Computed values

compound & space group & experimental value & theory & remark & bulk modulus [GPa] \\
\hline
rock-salt TlCl & Fm$\bar{3}$m & TlCl (Pm-3m): bulk modulus = 23.5 GPa & PET-OMAD-S (machine-learned potential) & - & 23 \\
SrAg$_{2}$Se$_{2}$ & P$\bar{3}$m1 & - & SevenNet-0 (machine-learned potential) & - & 46 \\
La$_{2}$YLuO$_{6}$ & P$\bar{6}$m2 & - & SevenNet-l3i5+D3(BJ) (machine-learned potential) & - & 99 \\
PtO$_{2}$F & C222$_{1}$ & - & PBEsol & - & 19 \\
SrPdCl4 & I4/mcm & - & PBEsol & - & 40 \\
Pb7S5Se2 & R-3m & - & PET-OMAD-S (machine-learned potential) & - & 52 \\
CuHg2InSe4 & I-4 & - & LDA & - & 62 \\
Ta3Mn2Fe & P4/mmm & - & MACE-MPA-0 (machine-learned potential) & - & 246 \\
Cu2CrInO4 & C2/m & - & PET-OMat-S (machine-learned potential) & not the ground state & 133 \\
KTlZn2F6 & Fm-3m & - & optB88-vdW & - & 77 \\
TaWMo2P4 & Pmm2 & - & PBEsol & - & 236 \\
Sr$_{4}$Cd$_{3}$AgIn$_{4}$ & Pm & - & SevenNet-0 (machine-learned potential) & - & 33 \\